First-principles data

| Crystal | System | Method | Remark | Result |
|---|---|---|---|---|
| aqueous acid attack by H3O⁺ on cluster-modeled HfO2 (Hf(OH)3-OHf(OH)3) with hydrolytic Hf-O bond rupture | no further explicit waters, etchant at 1 mol/L, hydrolysis | LC-ωPBE-D3(BJ)/SMD//B3LYP-D4 | this method missed its lab check; includes the metal's uptake of water; the metal may hold too few waters; with so few waters the separated reactants lie too high, so the etchant seems too reactive; forms with a further bridge, which can be much lower, were left out | reactant-complex free energy at 25 °C, referenced to the free reactants -94.0 kJ/mol; relative Gibbs free energy of the Hf–O cleavage TS at 25 °C (separated reactants = 0) -30.8 kJ/mol; free energy of the product complex with respect to the isolated reactants at 25 °C -34.6 kJ/mol |
| aqueous cleavage of the B-N bond of B(OH)2-NHBH2 (a cluster model of boron nitride) by HF | with 3 extra explicit water molecules and 1 M etchant, via an associative route | ωB97M-V/SMD//B3LYP-D4 | this method missed its lab check | reactant-complex free energy at 25 °C, referenced to the free reactants 23.8 kJ/mol; Gibbs energy of activation for TS1 measured from the separated reactants (B-F formation and H transfer, 25 °C) 57.7 kJ/mol; relative Gibbs energy of intermediate 1 (adduct, 25 °C, separated reactants = 0) 39.6 kJ/mol; Gibbs free energy change from the isolated reactants to the second transition state (hydrogen transfer) at 25 °C 68.9 kJ/mol; free energy of intermediate 2 (an adduct) with respect to the isolated reactants at 25 °C 42.5 kJ/mol; free energy of the product complex with respect to the isolated reactants at 25 °C -17.0 kJ/mol |
| the aqueous cleavage of the Si-O bond of Si(OH)3-OSi(OH)3 (a cluster model of SiO2) by HF2⁻ | 3 further explicit waters, etchant at 1 mol/L, associative path | PBE0-D3(BJ)/SMD//B3LYP-D4 | this method missed its lab check | reactant-complex free energy at 25 °C, referenced to the free reactants -13.8 kJ/mol; Gibbs energy of activation for TS1 measured from the separated reactants (Si-F formation and H transfer, 25 °C) 37.5 kJ/mol; relative Gibbs energy of intermediate 1 (adduct, 25 °C, separated reactants = 0) 20.0 kJ/mol; Gibbs free energy change from the isolated reactants to the second transition state (hydrogen transfer) at 25 °C 30.0 kJ/mol; free energy of intermediate 2 (an adduct) with respect to the isolated reactants at 25 °C 28.1 kJ/mol; ΔG(separated reactants → Si-O cleavage TS3) at 25 °C 36.2 kJ/mol |
| the aqueous oxidation of the Si-Si bond of SiH2-SiH2 in the ring SiH2(SiH2)3 (a cluster model of amorphous silicon) by HO2⁻ | 3 further explicit waters, etchant at 1 mol/L, multistep oxidation | DLPNO-CCSD(T)/CBS//B3LYP-D4 plus ωB97M-V/SMD solvation | this method missed its lab check | reactant-complex free energy at 25 °C, referenced to the free reactants 21.7 kJ/mol; ΔG‡(TS1) vs. separated reactants (Si–O formation, 25 °C) 28.4 kJ/mol; Gibbs free energy change from the isolated reactants to the first intermediate, in which the bond remains intact, at 25 °C 6.1 kJ/mol; free energy of the second transition state (Si–Si bond breaking) with respect to the isolated reactants at 25 °C 14.7 kJ/mol; second-intermediate free energy ΔG measured from the separate reactants at 25 °C (bond ruptured, nothing bound in its place) -4.4 kJ/mol; Gibbs energy of the third transition state relative to the separated reactants (Si-O forms and O-O breaks, 25 °C) 23.0 kJ/mol |